When the point defect Hf_Nb (site 1 of 5) in Nb5V3C3N5 (space group P3m1, No. 156) (doped with 20% hafnium) is calculated with WC, the electronic DOS in a window of about ±0.4 eV centered on the Fermi energy is 0.578 states/eV per atom. We ran AM05 on YFeSi (space group P4/nmm) and found that its electronic DOS in a window of about ±0.2 eV centered on the Fermi energy is 0.968 states/eV per atom.